crystal & system & method & remark & result \\
\hline
amorphous phase of In-Ga-Zn-O with 4:1:1 cation stoichiometry & Ga atom (bonded to 4 O at 1.83 to 1.86 Å), quenched, defect-free, sample ID 1 & LAK on r²SCAN geometries & such values missed their lab check; a learned potential made the glass; the sign means little, as η is near 1 & quadrupole coupling C_Q of ⁷¹Ga -8.2 MHz \\
low-density a-InGaZnO4 model with ρ = 4.75 g·cm⁻³ & Ga atom (bonded to 4 O at 1.85 to 1.88 Å) (the higher in coupling of 2 such), quenched, defect-free, sample ID 6 & r²SCAN with semicore states & such values missed their lab check; a learned potential made the glass & quadrupole coupling C_Q of ⁷¹Ga 21.4 MHz \\
amorphous Ga-Zn oxide (Ga:Zn = 5:1) & Ga atom (bonded to 4 O; 3.61 Å from the defect) at an O vacancy (charge 0; the missing O was bonded to 2 Ga and 2 Zn; nearest metals Ga at 1.5 Å, Ga at 1.7 Å, Zn at 2.5 Å, Zn at 2.6 Å and Ga at 3.3 Å) & r2SCAN & such values missed their lab check; a learned potential made the glass & quadrupole coupling C_Q of ⁷¹Ga 9.4 MHz; field-gradient asymmetry η 0.84 \\
amorphous phase of In-Ga-Zn-O with 1:1:2 cation stoichiometry & Ga atom (bonded to 4 O; 4.00 Å from the defect) at an O vacancy holding two H (charge 0; as two H on metals; the missing O was bonded to 3 In and 1 Zn; nearest metals In at 2.1 Å, Zn at 2.3 Å, In at 2.5 Å, In at 2.6 Å and Zn at 3.4 Å) & LAK on r²SCAN geometries & such values missed their lab check; a learned potential made the glass; includes a lasting rearrangement of the glass & quadrupole coupling C_Q of ⁷¹Ga 15.1 MHz \\
amorphous In-Ga-Zn oxide (In:Ga:Zn = 2:3:1) & Ga atom (neighbours O at 1.83, 1.89, 1.94 and 2.31 Å; H at 1.61 Å; nearest metal Ga at 2.90 Å; 1.61 Å from the defect) at interstitial H (charge -1; as H on metal; nearest metals Ga at 1.6 Å, Zn at 1.7 Å, Ga at 2.5 Å, Ga at 3.0 Å and In at 3.0 Å) & r2SCAN & such values missed their lab check; a learned potential made the glass; usually not the lowest form at this charge; includes a lasting rearrangement of the glass & quadrupole coupling C_Q of ⁷¹Ga 18.6 MHz; field-gradient asymmetry η 0.49 \\
amorphous phase of In-Ga-Zn-O with 2:2:1 cation stoichiometry & Ga atom (bonded to 4 O at 1.83 to 1.93 Å), quenched, defect-free, sample ID 1 & HSE06 on r²SCAN geometries & such values missed their lab check; a learned potential made the glass & quadrupole coupling C_Q of ⁷¹Ga 20.4 MHz \\
amorphous phase of In-Ga-Zn-O with 10:1:1 cation stoichiometry & Ga atom (bonded to 4 O at 1.81 to 1.88 Å), quenched, defect-free, sample ID 4 & HSE06 on r²SCAN geometries & such values missed their lab check; a learned potential made the glass & quadrupole coupling C_Q of ⁷¹Ga 15.0 MHz \\
amorphous In-Ga-Zn oxide (In:Ga:Zn = 2:1:1) & Ga atom (bonded to 4 O at 1.83 to 1.88 Å), defect-free, quenched sample 2 & r2SCAN & such values missed their lab check; a learned potential made the glass & quadrupole coupling C_Q of ⁷¹Ga 11.0 MHz; field-gradient asymmetry η 0.69 \\
amorphous In-Ga-O with In:Ga = 1:1 & Ga atom (bonded to 4 O; to 5 O without the defect; 2.57 Å from the defect) at an O vacancy holding two H (charge +2; as one H on metal and a hydroxyl; the missing O was bonded to 1 In and 2 Ga; nearest metals In at 2.0 Å, Ga at 2.2 Å, Ga at 2.2 Å, Ga at 3.2 Å and In at 3.3 Å) & r2SCAN & such values missed their lab check; a learned potential made the glass; the structure isn't a minimum in HSE06 & quadrupole coupling C_Q of ⁷¹Ga 27.9 MHz; field-gradient asymmetry η 0.34 \\
glassy Ga2O3 & Ga atom (neighbours O at 1.82, 1.89, 1.90, 2.04 and 2.16 Å; nearest metal Ga at 3.03 Å; 2.69 Å from the defect) at interstitial H (charge +1; as a hydroxyl; nearest metals Ga at 2.4 Å, Ga at 2.5 Å, Ga at 2.7 Å, Ga at 3.1 Å and Ga at 3.3 Å) & HSE06 on r²SCAN geometries & such values missed their lab check; a learned potential made the glass; includes a lasting rearrangement of the glass & quadrupole coupling C_Q of ⁷¹Ga 22.3 MHz; field-gradient asymmetry η 0.29 \\
amorphous In-Ga-Zn oxide (In:Ga:Zn = 1:3:2) & Ga atom (bonded to 4 O; 3.55 Å from the defect) at interstitial H (charge -1; as H on metal; nearest metals Zn at 1.9 Å, In at 1.9 Å, Ga at 2.6 Å, In at 2.8 Å and Zn at 2.8 Å) & HSE06 on r²SCAN geometries & such values missed their lab check; a learned potential made the glass; usually not the lowest form at this charge; includes a lasting rearrangement of the glass & quadrupole coupling C_Q of ⁷¹Ga 34.1 MHz \\
amorphous phase of In-Ga-Zn-O with 2:1:2 cation stoichiometry & Ga atom (bonded to 4 O; 3.51 Å from the defect) at an O vacancy (charge 0; the missing O was bonded to 3 In and 1 Ga; nearest metals Ga at 1.6 Å, In at 1.9 Å, In at 2.4 Å, In at 2.4 Å and Ga at 3.5 Å) & r2SCAN & such values missed their lab check; a learned potential made the glass; the sign means little, as η is near 1 & quadrupole coupling C_Q of ⁷¹Ga 22.8 MHz; field-gradient asymmetry η 0.90 \\
amorphous In-Ga-O with In:Ga = 1:5 & Ga atom (neighbours O at 1.83, 1.83, 1.90 and 1.93 Å; nearest metal Ga at 2.82 Å; 3.17 Å from the defect) at interstitial H (charge +1; as a hydroxyl; nearest metals Ga at 2.5 Å, Ga at 2.5 Å, Ga at 2.7 Å, Ga at 2.8 Å and Ga at 3.1 Å) & HSE06 on r²SCAN geometries & such values missed their lab check; a learned potential made the glass & quadrupole coupling C_Q of ⁷¹Ga 23.7 MHz; field-gradient asymmetry η 0.36 \\
amorphous phase of In-Ga-Zn-O with 1:3:6 cation stoichiometry & Ga atom (neighbours O at 1.75, 1.76 and 1.77 Å; nearest metal Zn at 3.01 Å; 2.41 Å from the defect) at an O vacancy (charge +2; the missing O was bonded to 2 Ga and 2 Zn; nearest metals Zn at 2.4 Å, Ga at 2.4 Å, Zn at 2.5 Å, Ga at 3.0 Å and Zn at 3.1 Å) & LAK on r²SCAN geometries & such values missed their lab check; a learned potential made the glass & quadrupole coupling C_Q of ⁷¹Ga 66.3 MHz; field-gradient asymmetry η 0.08 \\
amorphous phase of In-Ga-Zn-O with 2:1:3 cation stoichiometry & Ga atom (bonded to 4 O; to 5 O without the defect; 2.43 Å from the defect) at an O vacancy (charge 0; the missing O was bonded to 1 In, 2 Ga and 1 Zn; nearest metals Ga at 1.5 Å, In at 1.9 Å, Zn at 2.0 Å, Ga at 2.4 Å and In at 3.2 Å) & HSE06 on r²SCAN geometries & such values missed their lab check; a learned potential made the glass & quadrupole coupling C_Q of ⁷¹Ga -27.1 MHz \\
amorphous In-Ga-O with In:Ga = 1:2 & Ga atom (bonded to 4 O at 1.80 to 1.86 Å), quenched, defect-free, sample ID 2 & HSE06 on r²SCAN geometries & such values missed their lab check; a learned potential made the glass & quadrupole coupling C_Q of ⁷¹Ga 18.6 MHz \\
amorphous Ga-Zn-O with Ga:Zn = 1:5 & Ga atom (bonded to 5 O; to 4 O without the defect; 3.64 Å from the defect) at an O vacancy holding one H (charge -1; as H on metal; the missing O was bonded to 2 Ga and 1 Zn; nearest metals Ga at 1.7 Å, Zn at 1.8 Å, Ga at 2.5 Å, Zn at 3.1 Å and Zn at 3.3 Å) & LAK on r²SCAN geometries & such values missed their lab check; a learned potential made the glass; metals trap two of the electrons, and in HSE06 such forms are almost never as stable as charge +1 & quadrupole coupling C_Q of ⁷¹Ga -26.6 MHz \\
amorphous In-Ga-Zn oxide (In:Ga:Zn = 1:2:1) & Ga atom (bonded to 5 O; to 4 O without the defect; 2.85 Å from the defect) at an O vacancy holding one H (charge +1; as H on metal; the missing O was bonded to 1 In and 2 Ga; nearest metals Ga at 1.9 Å, In at 2.0 Å, Ga at 2.9 Å, In at 3.1 Å and Zn at 3.3 Å) & r2SCAN & such values missed their lab check; a learned potential made the glass; includes a lasting rearrangement of the glass & quadrupole coupling C_Q of ⁷¹Ga 19.6 MHz; field-gradient asymmetry η 0.66 \\
amorphous In-Ga oxide (In:Ga = 3:1) & Ga atom (bonded to 5 O; 3.35 Å from the defect) at an O vacancy (charge 0; the missing O was bonded to 3 In and 1 Ga; nearest metals Ga at 1.5 Å, In at 1.8 Å, In at 2.4 Å, In at 3.3 Å and Ga at 3.3 Å) & LAK on r²SCAN geometries & such values missed their lab check; a learned potential made the glass & quadrupole coupling C_Q of ⁷¹Ga 13.9 MHz \\
amorphous phase of In-Ga-Zn-O with 1:1:4 cation stoichiometry & Ga atom (bonded to 4 O; 3.99 Å from the defect) at an O vacancy (charge +2; the missing O was bonded to 4 Zn; nearest metals Zn at 2.0 Å, Zn at 2.1 Å, Zn at 2.2 Å, Zn at 2.8 Å and Zn at 3.3 Å) & r2SCAN & such values missed their lab check; a learned potential made the glass & quadrupole coupling C_Q of ⁷¹Ga 6.8 MHz; field-gradient asymmetry η 0.79 \\